gaseous SnCl(OH)⁻, doublet, anion of: chloro(hydroxo)tin by ωB97X-D3(BJ) => mode 1 harmonic frequency (6 modes sorted low to high) 148 cm⁻¹, mode 2 harmonic frequency (6 modes sorted low to high) 195 cm⁻¹, mode 3 harmonic frequency (6 modes sorted low to high) 256 cm⁻¹, mode 4 harmonic frequency (6 modes sorted low to high) 510 cm⁻¹, mode 5 harmonic frequency (6 modes sorted low to high) 780 cm⁻¹, mode 6 harmonic frequency (6 modes sorted low to high) 3877 cm⁻¹
β-phase Si3N4 (0001) surface with areal densities of 6.0 NH2/nm² and 6.0 NH/nm², band of the Si-N stretch of NH2 bonded to Si (mixed with the motion of the slab's own bonds; 2 modes per cell) at the reacting site before the step N-H* + Hf(MeCp)2Me(OMe) → N-Hf(MeCp)2(OMe)* + CH4, computational cell 1.5 nm² in area by r²SCAN+rVV10 (remark: such values missed their lab check in r2SCAN+rVV10) => harmonic freq. (intensity-weighted avg.) 836 cm⁻¹, ω_harm (D in place of H) 794 cm⁻¹
gaseous GaHI2⁻, doublet, anion of: hydridodiiodogallium by ωB97X-D3(BJ) => mode 1 harmonic frequency (6 modes sorted low to high) 54 cm⁻¹, mode 2 harmonic frequency (6 modes sorted low to high) 190 cm⁻¹, mode 3 harmonic frequency (6 modes sorted low to high) 206 cm⁻¹, mode 4 harmonic frequency (6 modes sorted low to high) 487 cm⁻¹, mode 5 harmonic frequency (6 modes sorted low to high) 540 cm⁻¹, mode 6 harmonic frequency (6 modes sorted low to high) 1764 cm⁻¹
H-covered Si(001)-2×1, gain peak (mostly the Si-H stretch of SiH bonded to three Si) in the infrared difference spectrum (after less before, reacting groups only, field normal to the surface, 20 cm-1 line width) of the step H* + H* → H2(g) (with one atom from each of two neighbouring top atoms that aren't dimerised (SiH-H and SiH-H); each site atom also has an outer H), 2.4 nm² cell by r²SCAN+rVV10 (remark: the product may have lower forms) => band position (harmonic approximation) 2155 cm⁻¹
OH-terminated α-cristobalite SiO2(101) with 4.9 single Si-OH groups per nm², band of the Si-O stretch of OH bonded to Si (mixed with the bend of OH bonded to Si; motion of the slab's own bonds; 3 modes per cell) at the reacting site before the step Hf-O-H* + ZrCl4 → Hf-O-ZrCl3* + HCl (earlier: HfCl4 binds at O-H and loses Cl as HCl, then H2O replaces the grafted group's Cl with OH, releasing HCl (three times)), computational cell 1.6 nm² in area by rev-vdW-DF2 (remark: such values missed their lab check in r2SCAN+rVV10) => harmonic freq. (intensity-weighted avg.) 911 cm⁻¹
4H-SiC, defect pair of H in an interstitial position and a Sc-for-Si substitution, 4H polytype, charge 0, Cs symmetry, local vibrational mode: the highest of 4, mainly a stretch of C-H by RPBE at r²SCAN's lattice => harmonic wavenumber ν̃ 3020 cm⁻¹
alpha-Al2O3, defect pair of H in an interstitial position and a Mg-for-Al substitution, charge +2, C1 symmetry, local vibrational mode: the 3rd highest of 3, a bend or wag of H across its bond to O by PBEsol at r²SCAN's lattice => harmonic wavenumber ν̃ 1039 cm⁻¹
monoclinic HfO2 (P21/c), C on O's site next to Sc on Hf's site, charge +2, at a 3-fold site of O, C1 symmetry, local vibrational mode: the 2nd highest of 2, mainly a stretch of O-C by PBEsol at r²SCAN's lattice (remark: its lab check passed, but had no case like this; may lie within the host's longitudinal optical band) => harmonic wavenumber ν̃ 878 cm⁻¹
H-terminated Si0.5Ge0.5(100)-(2×1) (one H per dimer atom), band of the bend of SiH bonded to three Ge (2 modes per cell) at the reacting site after the step Si-H* + Hf(NMe2)4 → Si-Hf(NMe2)3* + HNMe2, computational cell 1.2 nm² in area by rev-vdW-DF2 (remark: one random arrangement of the alloy; the product may have lower forms) => harmonic freq. (intensity-weighted avg.) 577 cm⁻¹
wurtzite GaN (P63mc), defect pair of H in an interstitial position and a Fe-for-Ga substitution, charge +1, C3v symmetry, local vibrational mode: the highest of 3, mainly a stretch of N-H by HSE06 at r²SCAN's lattice => harmonic wavenumber ν̃ 3548 cm⁻¹
Si2N2O (Cmc21), N on O's site next to a vacancy of O, charge +1, Cs symmetry, local vibrational mode: the 2nd highest of 2, in a phonon gap by RPBE at r²SCAN's lattice (remark: its lab check passed, but had no case like this; the structure may be metastable in r2SCAN; may lie within the host's longitudinal optical band) => harmonic wavenumber ν̃ 793 cm⁻¹
gaseous ZrO(OH)⁺, singlet, cation of: hydroxooxozirconium by ωB97X-D3(BJ) => mode 1 harmonic frequency (6 modes sorted low to high) 239 cm⁻¹, mode 2 harmonic frequency (6 modes sorted low to high) 538 cm⁻¹, mode 3 harmonic frequency (6 modes sorted low to high) 612 cm⁻¹, mode 4 harmonic frequency (6 modes sorted low to high) 783 cm⁻¹, mode 5 harmonic frequency (6 modes sorted low to high) 1063 cm⁻¹, mode 6 harmonic frequency (6 modes sorted low to high) 3867 cm⁻¹
monoclinic ZrO2, defect pair of H in an interstitial position and a Si-for-Zr substitution, charge +1, C1 symmetry, local vibrational mode: the highest of 6, mainly a stretch of O-H by PBEsol at r²SCAN's lattice (remark: rough, as the stretch pulls hard on its neighbours) => harmonic wavenumber ν̃ 3038 cm⁻¹
bare AlN(10-10), band of the antisymmetric deformation of CH3 bonded to Al and Si (mixed with the antisymmetric deformation of CH3 bonded to Si; 2 modes per cell) at the reacting site after the step SiMe3(NMe2) → SiMe3* + NMe2*, 0.9 nm² cell by r²SCAN+rVV10 (remark: the product may have lower forms) => harmonic freq. (intensity-weighted avg.) 1458 cm⁻¹, ω_harm (D in place of H) 1058 cm⁻¹